{"compound": "WNi3", "space_group": "I4/mmm", "system": "(100) surface, 3.5 Å film", "method": "mBEEF", "work function [eV]": 5.05}
{"compound": "Pd4AgSn", "system": "(100) film, about 8 Å thick (on the ordered crystal's own axes), with Au for the outermost Pd", "method": "DFT-HSE06", "work function [eV]": 4.95}
{"compound": "Ir5Rh", "space_group": "Amm2", "system": "(110) surface, 6.9 Å film", "method": "BLYP", "work function [eV]": 4.44}
{"compound": "Sc4Zr5", "space_group": "I4/mmm", "system": "(110) surface, 13.5 Å film", "method": "DFT-HSE06", "work function [eV]": 2.90}
{"compound": "PS2SeZn", "system": "neutral Se on the P site (Se_P) in a sheet, 30 atoms per supercell", "method": "DFT-PBEsol", "remark": "doubtful: the cell, or its vacuum, may be too small for this result", "work function [eV]": 5.08}
{"compound": "VW(100) slab", "space_group": "Cmmm, no. 65", "system": "d_slab = 4.6 Å", "method": "DFT-PBEsol", "work function [eV]": 3.96}
{"compound": "CaInLaZn", "system": "slab cut parallel to the (110) plane, about 8 Å thick, with europium in place of the outermost calcium", "method": "DFT-PBEsol", "work function [eV]": 3.29}
{"compound": "As2BaIr2(100) slab", "space_group": "I4/mmm, no. 139", "system": "d_slab = 4.0 Å", "method": "DFT-PBEsol", "work function [eV]": 4.41}
{"compound": "In2Sn5(100) slab", "space_group": "Immm, no. 71", "system": "d_slab = 5.0 Å", "method": "DFT-HSE06", "work function [eV]": 4.05}
{"compound": "AgCo3Ir2(11-20) slab", "space_group": "P3m1, no. 156", "system": "d_slab = 6.6 Å", "method": "DFT-HSE06", "work function [eV]": 4.40}
{"compound": "Bi4Ni(100) slab", "space_group": "P4/nbm, no. 125", "system": "d_slab = 6.5 Å", "method": "DFT-HSE06", "work function [eV]": 3.94}
{"compound": "CN3Nb2Ti2(110) slab", "space_group": "P4mm, no. 99", "system": "d_slab = 6.5 Å", "method": "r2SCAN+rVV10", "work function [eV]": 3.01}
{"compound": "NiPt2Zn(100) slab", "space_group": "I4/mmm, no. 139", "system": "d_slab = 5.8 Å", "method": "DFT-r2SCAN", "work function [eV]": 5.07}
{"compound": "Y2Rh2Zn", "space_group": "C2/c", "system": "(100) surface, 9.5 Å film", "method": "DFT-r2SCAN", "work function [eV]": 3.27}
{"compound": "CCrMo2N2(11-20) slab", "space_group": "P-6m2, no. 187", "system": "d_slab = 5.6 Å", "method": "DFT-r2SCAN", "work function [eV]": 4.55}
{"compound": "HfRu3Sc2(101) slab", "space_group": "P4/mmm, no. 123", "system": "d_slab = 9.1 Å", "method": "DFT-HSE06", "work function [eV]": 3.58}
{"compound": "Ga4ScZr(010) slab", "space_group": "Imm2, no. 44", "system": "d_slab = 13.1 Å", "method": "DFT-HSE06", "work function [eV]": 4.30}
{"compound": "NbRu5(100) slab", "space_group": "Cmmm, no. 65", "system": "d_slab = 7.6 Å", "method": "vdW-DF3-opt1", "work function [eV]": 4.81}
{"compound": "MoRh2Zn(110) slab", "space_group": "P4/mmm, no. 123", "system": "d_slab = 5.9 Å", "method": "HSEsol", "remark": "doubtful: the k-mesh, or the interpolation on it, may be too coarse", "work function [eV]": 4.75}
{"compound": "RhRu5(010) slab", "space_group": "Cm, no. 8", "system": "d_slab = 4.0 Å", "method": "DFT-HSE06", "work function [eV]": 4.36}
{"compound": "Ag2Au5Pd2", "system": "slab cut parallel to the (001) plane, thickness ≈ 8 Å, indices referred to the ordered cell, Hg substituted for the outermost Au", "method": "optPBE-vdW", "work function [eV]": 4.67}
{"compound": "CaIrLa2", "system": "slab cut parallel to the (11-20) plane, thickness ≈ 8 Å, indices referred to the ordered cell, Y substituted for the outermost Ca", "method": "HISS", "work function [eV]": 2.89}
{"compound": "AgZn4", "space_group": "I4/mmm", "system": "(101) surface, 8.2 Å film", "method": "HSE12", "work function [eV]": 4.29}
{"compound": "CaCu8As4", "space_group": "I4/m", "system": "(101) surface, 10.7 Å film", "method": "DFT (LDA)", "work function [eV]": 5.03}